Computed values

## Sr3Cr2O8 (10-11) surface in R-3m, no. 166, terminated by Sr over O
r2SCAN meta-GGA results
vacuum work function: 3.35 eV